Computed values

Formula	Space group	Case	Functional	Result
BiGaTe	Pm	at 300 K	r2SCAN+rVV10	cubic anharmonic force as a percentage of the harmonic force at classical thermal displacements 18; four-phonon percentage of the total scattering rate of heat-carrying phonons 11; percent of lattice heat conduction due to interband phonon tunneling 1
Cs2PbO2	P-1	at 300 K	r2SCAN+rVV10	lattice thermal conductivity along the a axis within a single 100 nm grain 0.78 W/m·K; lattice thermal conductivity κ_L of an individual 100 nm crystallite along the b axis 0.57 W/m·K; lattice thermal conductivity κ_L of an individual 100 nm crystallite along the c axis 0.53 W/m·K
Ag2Sn3Te4	C2/m	-	r2SCAN+rVV10	vib. free energy (50 K) 13 meV per atom; vib. free energy (100 K) 3 meV per atom; vib. free energy (200 K) -33 meV per atom; vib. free energy (298 K) -81 meV per atom; vib. free energy (600 K) -272 meV per atom; vib. free energy (1000 K) -585 meV per atom
Ag2BeGeO4	I-4	at 300 K	r²SCAN	frequency at 50% cumulative lattice thermal conductivity for 100 nm grains 67 1/cm; frequency at 90% cumulative lattice thermal conductivity for 100 nm grains 328 1/cm